With PET-MAD-S 1.6 (machine-learned potential), we obtain for CuHfF₆ [No. 2] (remark: doubtful) a lowest zone-center optical phonon frequency (negative if imaginary) of 101.3 cm^-1.
Calculations on rhombohedral Sb [R-3m] (at 1.5 GPa) with DFT (r2SCAN) yield a lowest zone-center optical phonon frequency (negative if imaginary) of 100.8 cm^-1.